DFT results

We ran transition-state theory on rev-vdW-DF2//r2SCAN+rVV10 on the reaction [C4H9O3P]H* + HfCl4 → [C4H9O3P]HfCl3* + HCl at a full inhibitor layer of butylphosphonic acid (bound by BuPO3H2 + OH* → PC4H10O3* + H2O; 3.4 per nm²) on a-SiO2 slab with 4.1 surface OH per nm² (10 Pa gas pressure, 1.45 nm² cell) (remark: not checked against measurements; a chelated product may be lower; one patch of a glass that a learned potential made; the separated products may be too high; the slab has a lower form; with estimated vibrations) and found that its E_a for desorption of the gaseous product (Arrhenius, 250 °C) is 0.31 eV and its common logarithm of k_des in s⁻¹ for the volatile product at 250 °C is 12.4.

When the reaction Ru(PhEt)(Et-chd) → Ru(PhEt)* + Et-chd (Ru(PhEt)(Et-chd) = (1-ethyl-1,4-cyclohexadiene)(ethylbenzene)ruthenium) on hydroxylated m-ZrO2(-111) surface (4.5 bridging OH/nm²) (10 Pa gas pressure, 1.33 nm² cell) is calculated with transition-state theory on ωB97M-V//r2SCAN+rVV10 (remark: not checked against measurements; a structure isn't fully relaxed; with estimated vibrations), the E_a for desorption of the gaseous product (Arrhenius, 250 °C) is 0.57 eV and the common logarithm of k_des in s⁻¹ for the volatile product at 250 °C is 9.3.

When the reaction O-H* + ZnEt2 → O-ZnEt* + C2H6 (ZnEt2 = diethylzinc) on a-Al2O3 slab with 7.2 surface OH per nm² (10 Pa gas pressure, 1.11 nm² cell) is calculated with transition-state theory on HSE06-D3(BJ)//r2SCAN+rVV10 (remark: not checked against measurements; one patch of a glass that a learned potential made; the slab has a lower form), the E_a for desorption of the gaseous product (Arrhenius, 250 °C) is 0.21 eV and the common logarithm of k_des in s⁻¹ for the volatile product at 250 °C is 12.9.

We ran transition-state theory on HSE06-D3(BJ)//r2SCAN+rVV10 on the reaction OH* + benzotriazole → C6H4N3* + H2O on a-HfO2 slab with 6.7 surface OH per nm² (10 Pa gas pressure, 1.19 nm² cell) (remark: not checked against measurements; one patch of a glass that a learned potential made; other bonds change too) and found that its E_a for desorption of the gaseous product (Arrhenius, 250 °C) is 1.78 eV and its common logarithm of k_des in s⁻¹ for the volatile product at 250 °C is -0.3.